Calculated properties

orthorhombic intermetallic Mg2CdPd3Zn2 (Immm) was studied in HSE06 (remark: without LO-TO splitting), where its top zone-centre optical mode equals 261 cm-1.